At the PBEsol level, ordered Mg₀.₅Zn₀.₅O (space group P3m1, trigonal) (uniaxially strained by -2% along [0001]) shows a volume of 11.8 Å³ per atom.
At the LDA level, Al₄Ba (space group I4/mmm, tetragonal) shows a volume of 22.4 Å³ per atom.